When CuPt-ordered Ga₂PAs (space group #160) is calculated with HSE06, the calculated smallest direct gap is 1.885 eV. In the lab, GaP0.5As0.5 (alloy, F-43m) shows a smallest direct gap of 2.04 eV (polycrystal, 1e+17 carriers per cm³, 300 K, electroreflectance).
When Al₄ZnMgO₈ (space group #216) ((111) plane strained biaxially by +1.5%) is calculated with CHGNet 0.3.0 (machine-learned potential), the volume is 9.9 Å³ per atom.
We ran PET-MAD-S 1.6+D3(BJ) (machine-learned potential) on Mo₂W₂Se₇Te (space group #156) (remark: without LO-TO splitting) and found that its top optical phonon is 352 cm⁻¹.
When zinc selenide (ZnSe) (space group #160) ((0001) plane strained biaxially by +1.5%) is calculated with r²SCAN, the mean electron mass is 0.12 electron masses. Experiment gives unstrained ZnSe (F-43m) an electron mass of 0.14 m_e (298 K).
When NiCoSi₂ (space group #4) is calculated with PET-OMat-S (machine-learned potential), the volume is 11.1 Å³ per atom.
When ZrFeTlF₇ (space group #63) is calculated with PBE+U, the lattice constant a is 6.663 Å, the lattice constant b is 11.20 Å and the lattice constant c is 8.329 Å.
We ran PBE on Ti₂SnPbO₆ (space group #123) (remark: doubtful: it includes the strain energy of another functional's geometry) and found that its energy of formation is -2.19 eV per atom.
We ran WC on Sn₂CaSrO₆ (space group #123) (remark: doubtful) and found that its hole mass (harmonic mean over directions) is 1.024 m_e.
When Co₂Ba₅SbO₁₀ (space group #1) is calculated with PBE+U, the net moment is 0.28 μB per atom.
When kyanite (Al₂SiO₅) (space group #2) is calculated with r²SCAN, the calculated band gap is 6.22 eV. Experiment gives it a band gap of 9.4 eV (kyanite, 300 K, normal-incidence specular reflectance).
When CrZr₂B₂ (space group #127) is calculated with PW91 (remark: not the ground state), the density of states within about 0.2 eV of the Fermi level is 0.720 states/eV per atom, the spin polarisation near the Fermi level is -47.19 % and the largest spin moment on one atom is 1.493 μB.
When Ti2NBr (space group P-6m2) is calculated with PET-OMat-S (machine-learned potential), the energy of formation is -0.92 eV per atom.